DD-RSH-CAM run on diamond cubic Si (space group Fd-3m), S on Si's site (remark: unreliable, as a larger cell changes the relaxation energy greatly) finished: mean phonon energy (electron capture at charge +2) = 41 meV
r2SCAN with HSE06 band edges run on zinc-blende boron phosphide, carbon interstitial defect (remark: a lower state may be missing; unreliable, as a larger cell changes the relaxation energy greatly) finished: mean phonon energy (hole capture at charge 0) = 68 meV